Computed values

We ran r2SCAN+rVV10//rev-vdW-DF2 on cyclo[CH2CH2CH2CH2CHCH] adsorbed on Mo(321) (remark: the same calculation in rev-vdW-DF2 missed its lab check on binding energies) and found that its Gibbs free energy change on adsorption (harmonic) at 200 °C and 10 Pa is -0.95 eV, its Gibbs free energy change on adsorption (harmonic) at 300 °C and 10 Pa is -0.67 eV and its Gibbs free energy change on adsorption (harmonic) at 400 °C and 10 Pa is -0.40 eV.
When the reaction Al(N(CH3)2)2* → Al(N(CH3)2)* + N(CH3)2* on Al-terminated RuAl(100) is calculated with rev-vdW-DF2, the Al-N bond length in the transition state (breaking bond) is 3.14 Å, the magnitude of the TS imaginary frequency with the slab atoms held fixed is 141 cm⁻¹, the net Bader charge of the adsorbate at the transition state is -1.05 e and the ZPE(TS) − ZPE(reactant state) is -0.06 eV.
We ran DFT (r2SCAN) on 3C-SiC:Ge (F-43m, [Ge] = 3.0×10²¹ cm⁻³, 6.25% of C sites) (neutral dopants in a periodic supercell, undoped r2SCAN lattice parameters) (remark: not checked against measurements) and found that its mean lattice strain Δa/a on cell relaxation is 1.719 %, its dopant lattice expansion coefficient β = (Δa/a)/N is 5.69 Å3 and its computed band gap change due to dopant-induced lattice strain alone is 0.033 eV.
When L12 Al3Li(111) under a thin melt-quenched SiO2 layer (38×10¹⁴ atoms/cm² in the layer, 2-sample average, 111 Å² lateral cell) is calculated with DFT (r2SCAN) (remark: a learned potential made the layer), the mean length of the Al–O bonds joining the added atoms to the substrate is 1.83 Å, the mean length of the Al–Si bonds joining the added atoms to the substrate is 2.52 Å, the mean length of the Li–O bonds joining the added atoms to the substrate is 2.02 Å and the mean length of the Li–Si bonds joining the added atoms to the substrate is 2.75 Å.
When the gas-phase dissociative electron attachment e⁻ + Mo(NtBu)F2 → Mo(NtBu)F + F⁻ is calculated with ωB97M-V//ωB97X-D3(BJ) (remark: not checked against measurements), the thermochemical onset at 0 K is 2.03 eV.
When one Mn atom on free-standing monolayer h-BN with a single N vacancy is calculated with RPBE on r2SCAN+rVV10 geometries (remark: the same calculation in r2SCAN+rVV10 missed its lab check), the binding energy at the global-minimum site with respect to the free atom, positive if bound is 2.37 eV and the lowest-energy-site energy with respect to an adatom on the pristine monolayer is -2.44 eV.
When one NH3 molecule in Si₃₀C₁₀O₅₅H₃₀ model of organosilicate glass (SiCOH) with a methyl-to-silicon ratio of 1:3 (energetically preferred site in one glass model, centered 2.22 Å from the nearest atom of the unperturbed network, closest approach N–Si at 2.01 Å) is calculated with PBE0-D3(BJ) on r2SCAN+rVV10 geometries (remark: not checked against measurements; the glass is a bond-switching model), the insertion energy (from the gas phase, negative when bound) is -0.36 eV.
We ran DFT (r2SCAN) on Pd diffusing along the Σ7 (321) grain boundary with symmetric tilt about [1̄11] in face-centred cubic Au (remark: this method missed its lab check) and found that its diffusion activation energy along [1̄11], including any defect formation is 0.94 eV.
When cubic rock salt Al₀.₈₃Sc₀.₁₇N:O (O on 6.25% of anion sites) with compensating cation vacancies on 2.08% of cation sites (zero pressure, one Al₃₉Sc₈N₄₅O₃ SQS) is calculated with DFT (LDA) (remark: not checked against measurements), the lattice parameter a is 4.094 Å.
We ran one-shot HSE06 on r2SCAN+rVV10 orbitals and geometries on an M-phase (P21/c) ZrO₂ (100) film with 6 layers of metal ions and vacuum on both sides (Cl substituted for O at 2 Cl per O, 1 O replaced per 28 Å² on each face) (remark: this method missed its lab check; the k-mesh can miss a band edge) and found that its E_vac − E_VBM(bulk) averaged over both surfaces is 9.64 eV.
When an interstitial O2 molecule in amorphous In-Zn oxide (In:Zn = 1:1) (at a site beside a void where it rests at charge 0 as a triplet O2 molecule, with O bonded to In at 2.39 Å, and O bonded to In at 2.64 Å) is calculated with HISS (remark: a learned potential made the glass; not checked against measurements, and a related check on crystals missed; one site in one model), the correlation energy U is 0.23 eV.
We ran HISS on a regular Si-Si bond with added 2 F near the interface of SiO2 on Si(001) (model 3) (in the silicon, 1.6 Å away from interface 1) (remark: one site in one model; not checked against measurements) and found that its ΔE_pass (molecular F₂ reference, EF at Si midgap, negative if exothermic) is -8.13 eV and its passivation reaction energy (negative if exothermic) from 2 HF, releasing H2 (Fermi level at mid-gap of Si) is -2.05 eV.
We ran HSE06-D3(BJ)//r2SCAN+rVV10 on the reaction N-ZrCl3* + NH3 → N-ZrCl2(NH2)* + HCl (co-reactant's ligand exchange; following N-H* + ZrCl4 → N-ZrCl3* + HCl; the grafted Zr is bonded to one N and three NH2 of the surface) on β-Si₃N₄(0001) with 6.0 surface NH₂ and 6.0 surface NH species per square nanometre (1.50 nm² surface cell) (remark: not checked against measurements) and found that its pre-reaction adsorption energy, negative when bound is -0.50 eV, its ΔE_rxn from the separated reactants to the separated products is 1.38 eV, its energy of the separated products relative to the separated reactants, at the best site found is 1.27 eV, its reaction energy to the adsorbed product state, referenced to the separated reactants, before desorption is 0.89 eV and its E_des of the gaseous product is 0.49 eV.
We ran rev-vdW-DF2 on atomic B adlayer on Ir(111) (surface cell area 1.03 nm²) (remark: the surface itself rearranges) and found that its E_f per adsorbate at 13.6 nm⁻² (average, referenced to BH₃(g) and H₂(g)) is -1.23 eV, its E_f per adsorbate at 15.5 nm⁻² (average, referenced to BH₃(g) and H₂(g)) is -1.23 eV, its E_f per adsorbate at 17.4 nm⁻² (average, referenced to BH₃(g) and H₂(g)) is -1.22 eV and its E_f per adsorbate at 21.3 nm⁻² (average, referenced to BH₃(g) and H₂(g)) is -1.19 eV.
When HCHO* → HCO* + H* on the Si-terminated CoSi₂(111) surface is calculated with harmonic transition-state theory on r2SCAN+rVV10//rev-vdW-DF2 (remark: the same calculation in rev-vdW-DF2 missed its lab check on barriers), the log10 of the forward rate constant in s⁻¹ at 200 °C is 7.4, the log10 of the forward rate constant in s⁻¹ at 300 °C is 8.5, the log10 of the forward rate constant in s⁻¹ at 400 °C is 9.2, the base-10 logarithm of the per-site reverse rate constant in s⁻¹ at 300 °C and unit coverages is 6.0 and the log10 of the fraction of gas-phase collisions with the surface that lead to reaction at 300 °C is 0.0.
We ran rev-vdW-DF2 on the elementary step HI* + O* → OH* + I* on Al₃Ti(110) with Al termination (remark: this method missed its lab check; the top lies below the separated reactants or products) and found that its ETS − EIS, with the reactants adsorbed separately as the initial state is -0.01 eV.
When the reaction MoCl5 → MoCl4* + Cl* at a full inhibitor layer of acetic acid (bound by AcOH → C2H3O2* + ½ H2; 6.7 per nm²), less one molecule per cell, on bare (111) face of copper (in-plane cell area 1.48 nm², pressure of the gas 10 Pa) is calculated with transition-state theory on r2SCAN+rVV10 (remark: not checked against measurements; from a constrained structure, not a true saddle; the adsorbed precursor is ionized, so this holds only at about one per cell; the inhibitors move aside, over an unknown barrier; the top may be a constrained point on the way into the layer; with estimated vibrations), the activation energy of the reaction from the adsorbed state, from the local Arrhenius slope at 400 °C is 0.20 eV, the log10 of the attempt frequency for reaction from the adsorbed state in s⁻¹ at 400 °C is 13.1, the decadic logarithm of the rate coefficient in s⁻¹ for reaction out of the adsorbed state at 400 °C is 11.6 and the log10(r_fwd / s⁻¹) per site at 400 °C, reverse reaction neglected is 4.1.
We ran DFT (r2SCAN) on Ti on Si's site next to interstitial C in 4H-SiC (P63mc) (4H polytype, charge -2, Cs symmetry, local vibrational mode: the highest of 2, mainly a stretch of C-C) and found that its harmonic frequency ω is 1356 cm⁻¹, its harmonic LVM frequency (defect carbon as ¹³C instead of ¹²C) is 1332 cm⁻¹ and its ω_harm (¹²C → ¹³C at one C 1.46 Å from defect C) is 1332 cm⁻¹.
We ran r2SCAN+rVV10 on the band of the O-H stretch of OH bonded to two Al (the highest in wavenumber of 3 such; one mode per cell) on amorphous Al₂O₃ surface carrying 7.2 × 10¹⁴ OH/cm² (cell area 1.1 nm²) (remark: such values missed their lab check in r2SCAN+rVV10; one small patch, and a learned potential made the glass) and found that its harmonic frequency ω is 3866 cm⁻¹, its ν_anh (Morse estimate) is 3680 cm⁻¹ and its harmonic wavenumber with deuterium substituted for hydrogen is 2816 cm⁻¹.
When the reaction Ta(NMe2)5 → Ta(NMe2)4* + NMe2* (Ta(NMe2)5 = pentakis(dimethylamido)tantalum) on bare (0001) face of cobalt (0.84 nm² supercell) is calculated with RPBE//r2SCAN+rVV10 (remark: not checked against measurements), the energy change from isolated reactants to adsorbed products, surface annealed is 1.75 eV.
When polar orthorhombic HfO₂ with Zr substituting for 25% of the cations (zero external stress, single Hf₂₄Zr₈O₆₄ SQS cell, concerted ferroelectric switching via tetragonal geometry) is calculated with r2SCAN+rVV10, the average displacement of the anions with respect to the cations is 0.573 Å and the effective anion charge averaged over the switching path is -1.95 e.
When MoO2Cl2 adsorbed on a full inhibitor layer of butylphosphonic acid (bound by BuPO3H2 + OH* → PC4H10O3* + H2O; 3.4 per nm²) on Mo native oxide, modeled as a-MoO₃ with 4.1 OH/nm² (in-plane cell area 1.46 nm², pressure of the gas 10 Pa) is calculated with transition-state theory on r2SCAN+rVV10 (remark: not checked against measurements; one patch of a glass that a learned potential made; with estimated vibrations), the log10 of the equilibrium fractional coverage by the intact molecule at 400 °C, ignoring reactions is -9.0.
We ran DFT (r2SCAN) on an O atom (neighbours In at 2.09 Å (which has 4 O), In at 2.18 Å (5 O), In at 2.21 Å (6 O), In at 2.26 Å (5 O); 2.44 Å from the defect) at an O vacancy holding one H (charge +1; as H on metal; the missing O was bonded to 4 In; nearest metals In at 2.1 Å, In at 2.2 Å, In at 2.6 Å, In at 3.0 Å and In at 3.5 Å) in amorphous In-Zn-O with In:Zn = 2:1 (remark: not checked against measurements; a learned potential made the glass; without the cell's charged background, about 0.2 eV higher per unit of positive charge; with the core hole its sign may differ) and found that its O 1s binding energy shift in the initial-state approximation, relative to the O mean in the pristine film is 0.68 eV and its initial-state O 1s core-level binding energy shift relative to the same atom in the defect-free structure is 0.43 eV.
We ran r2SCAN+rVV10 on the etch step (*Si)SiF3 → *SiF + SiF2(g) (SiF2 leaving; once the site has reacted with 2 F2) on Si(111) with one F bonded to every outermost Si atom (1.15 nm² surface cell) (remark: an adsorbed atom starts beneath the surface) and found that its new Si–F bond length in the product is 1.62 Å.